We ran WC on monoclinic In2GaAlTe4(100) surface in C2 (7.0 Å film) and found that its VBM depth below vacuum is 5.10 eV.

When a (100) surface slab of Cs2MoOF5 (about 10 Å thick ({110} on the underlying cubic axes), with Cl for the outermost F) is calculated with vdW-DF-cx, the VBM depth below vacuum is 4.99 eV.

We ran HISS on an atomically thin sheet of monoclinic Ga8Te3Se5 in Cm (2 layers) (remark: doubtful) and found that its VBM depth below vacuum is 6.19 eV.

When the (11-20) surface of RbMnVBr6 in P312 (6.7 Å film) is calculated with DFT-PBEsol, the VBM depth below vacuum is 5.53 eV.

When orthorhombic InAl2AsSb2(010) surface in Imm2 (19.4 Å film) is calculated with HISS, the VBM depth below vacuum is 5.53 eV.

When trigonal YAgS2(11-20) surface in P3m1 (8.0 Å film) is calculated with HISS, the VBM depth below vacuum is 6.14 eV.

We ran SCAN+rVV10 on orthorhombic Ca2ZrO4(010) surface in Pbam (4.9 Å film) and found that its VBM depth below vacuum is 5.07 eV.

We ran HSE06+D3 on a sheet of HfSn2Se6 in R-3 (1 layer) and found that its VBM depth below vacuum is 6.72 eV.

When an atomically thin sheet of rhombohedral ScGeBiTe4 in R3m (1 layer) is calculated with DFT-HSE06 (remark: doubtful), the VBM depth below vacuum is 6.19 eV.

We ran DFT-HSE06 on the (11-20) surface of BaVF6 in R-3 (7.4 Å film) and found that its VBM depth below vacuum is 8.35 eV.

We ran LAK on the (001) surface of LuAlO3 in Pnma (10.2 Å film) and found that its VBM depth below vacuum is 6.49 eV.

We ran DFT (LDA) on rhombohedral MgPb3S4(10-10) surface in R-3m (3.5 Å film) and found that its VBM depth below vacuum is 4.45 eV.

When orthorhombic K2AuAgO4(010) surface in Amm2 (6.4 Å film) is calculated with r2SCAN+D3(BJ)-ATM, the VBM depth below vacuum is 4.07 eV.

When rhombohedral AcTlSe2(10-10) surface in R-3m (13.0 Å film) is calculated with DFT-HSE06, the VBM depth below vacuum is 4.88 eV.

We ran DFT-HSE06 on monoclinic RbHgBr3(001) surface in C2/m (10.2 Å film) and found that its VBM depth below vacuum is 7.17 eV.

When orthorhombic NaNpCO5(100) surface in Pmn21 (4.9 Å film) is calculated with DFT-PBEsol, the VBM depth below vacuum is 3.41 eV.

When orthorhombic CsK2Br3(010) surface in Immm (10.3 Å film) is calculated with TASK, the VBM depth below vacuum is 6.11 eV.

We ran rVV10 on an atomically thin sheet of monoclinic In4S2Se3Te in Pm (1 layer) (remark: doubtful) and found that its VBM depth below vacuum is 5.87 eV.

When the (110) surface of MgCdTe2 in Pmc21 (15.8 Å film) is calculated with DFT-PBEsol, the VBM depth below vacuum is 5.58 eV.

When orthorhombic InGaSSe(100) surface in Pmn21 (7.8 Å film) is calculated with DFT-PBEsol, the VBM depth below vacuum is 5.53 eV.

We ran DFT-HSE06 on orthorhombic MgZn4Se4Te(010) surface in Imm2 (8.2 Å film) and found that its VBM depth below vacuum is 6.00 eV.

When monoclinic Bi2Ge2O7(110) surface in C2/m (5.7 Å film) is calculated with DFT-r2SCAN, the VBM depth below vacuum is 6.76 eV.

We ran HSE12+SOC on trigonal Ba2MgF6(10-10) surface in P-3m1 (5.0 Å film) and found that its VBM depth below vacuum is 7.28 eV.

We ran r2SCAN+D4 on a sheet of CeH2P2O6 in P-3m1 (3 layers) and found that its VBM depth below vacuum is 7.01 eV.

We ran r2SCAN+D3(BJ) on the (100) surface of In5P3Sb2 in C2 (19.4 Å film) and found that its VBM depth below vacuum is 4.51 eV.

We ran r2SCAN+rVV10 on tetragonal CsCdAs(100) surface in P4/nmm (13.8 Å film) and found that its VBM depth below vacuum is 2.95 eV.

When monoclinic Pb4SSeTe2(010) surface in C2/m (6.6 Å film) is calculated with DFT-r2SCAN, the VBM depth below vacuum is 4.48 eV.

When a neutral vacancy on the C sublattice (VC) (site 1 of 2) in a sheet of zinc tetracyanoborate (19-atom cell) is calculated with DFT-PBEsol (remark: doubtful), the VBM depth below vacuum is 9.14 eV.

We ran v2-sregTM on orthorhombic Sr3SSe2(010) surface in Immm (6.1 Å film) and found that its VBM depth below vacuum is 4.68 eV.

We ran DFT-r2SCAN on Te substituting for Se in a sheet of Hf2S3Se (1 in 6) and found that its VBM depth below vacuum is 6.29 eV.

When rhombohedral CsLuTe2(11-20) surface in R-3m (4.4 Å film) is calculated with EV93, the VBM depth below vacuum is 4.43 eV.

We ran DFT-r2SCAN on a (001) surface slab of BaMgS2 (about 9 Å thick (on the ordered crystal's own axes), with Pb for the outermost Ba) and found that its VBM depth below vacuum is 5.46 eV.